First-principles data

NbVReMoB4 (No. 38), (100) plane strained biaxially by +1%; GGA-PBEsol; density of states within about 0.4 eV of the Fermi level: 0.448 states/eV per atom; energy relative to the unstrained cell: 3.776 meV/atom; mean in-plane stress, positive in tension: 5.925 GPa
Cd2Zn3Se5 (I-4m2), +3.6% biaxial strain in the (001) plane, other dimensions held; r2SCAN+D3(BJ); hole mass (harmonic mean over directions): 0.263 m_e; energy relative to the unstrained cell: 24.01 meV/atom; mean in-plane stress, positive in tension: 4.014 GPa